- gallium zinc oxide (amorphous, 5 Ga per 1 Zn), Ga atom (bonded to 4 O; 2.74 Å from the defect) at interstitial H (charge -1; as H on metal; nearest metals Ga at 1.5 Å, Zn at 2.2 Å, Ga at 2.7 Å, Ga at 3.0 Å and Ga at 3.3 Å): LAK on r2SCAN geometries (remark: such values missed their lab check; a learned potential made the glass; usually not the lowest form at this charge; includes a lasting rearrangement of the glass) quadrupole coupling C_Q of ⁷¹Ga 6.1 MHz
- indium gallium oxide (amorphous, 1 In per 5 Ga), Ga atom (bonded to 4 O; 2.99 Å from the defect) at an O vacancy with two H 3.9 and 4.1 Å away (charge 0; as two H on metals; the missing O was bonded to 3 Ga; the metals nearest to the vacant site are Ga at 2.1 Å, Ga at 2.1 Å, Ga at 2.8 Å, Ga at 2.9 Å and Ga at 2.9 Å): LAK on r2SCAN geometries (remark: such values missed their lab check; a learned potential made the glass; includes a lasting rearrangement of the glass) quadrupole coupling C_Q of ⁷¹Ga 21.5 MHz